Calculated properties

Mg<sub>25</sub>SnSe<sub>27</sub> (space group Cm, no. 8) was studied in r2SCAN+rVV10, where its bulk modulus equals 45 GPa.
YScOSe<sub>2</sub> (space group Pnma, no. 62) was studied in r²SCAN, where its bulk modulus equals 78 GPa.
La<sub>7</sub>GaN<sub>4</sub> (space group P4/mmm, no. 123) was studied in r²SCAN, where its bulk modulus equals 82 GPa.
Within r2SCAN+rVV10, Na<sub>4</sub>Pd<sub>3</sub>Ge<sub>4</sub> (space group P4/mnc, no. 128) is found to have a bulk modulus of 52 GPa.
Zr5Ge3O16 (space group C2) was studied in r²SCAN, where its bulk modulus equals 219 GPa.
Within r²SCAN, PbLu<sub>5</sub>Y<sub>6</sub>O<sub>18</sub> (space group Pm, no. 6) is found to have a bulk modulus of 144 GPa.
Within r²SCAN, Ta<sub>3</sub>W<sub>12</sub>MoN<sub>24</sub> (space group P-31m, no. 162) is found to have a bulk modulus of 275 GPa.
Within r2SCAN+U, Rb<sub>6</sub>Fe<sub>6</sub>SnSi<sub>17</sub>O<sub>48</sub> (space group P1, no. 1) is found to have a bulk modulus of 39 GPa.
Within r2SCAN+rVV10, V2Mo2O11 (space group Pmmn) is found to have a bulk modulus of 65 GPa.
Ba4C7 (space group P212121) was studied in r2SCAN+rVV10, where its bulk modulus equals 45 GPa.
Ni<sub>8</sub>PdPt<sub>3</sub>Ir<sub>4</sub>O<sub>32</sub> (space group Pmm2, no. 25) was studied in r²SCAN, where its bulk modulus equals 213 GPa.
CsHf9In2Bi3 (space group P-3m1) was studied in r2SCAN+rVV10, where its bulk modulus equals 51 GPa.
Within r²SCAN, Ga<sub>5</sub>Cr(BO<sub>3</sub>)<sub>6</sub> (space group P-1, no. 2) is found to have a bulk modulus of 215 GPa.
Y<sub>2</sub>ScHf<sub>2</sub>Ge<sub>4</sub> (space group P2<sub>1</sub>/c, no. 14) was studied in r²SCAN, where its bulk modulus equals 103 GPa.
CmSiO4 (space group I41/amd) was studied in r²SCAN, where its bulk modulus equals 144 GPa.
Within r²SCAN, Ca3LaH9 (space group Cm) is found to have a bulk modulus of 47 GPa.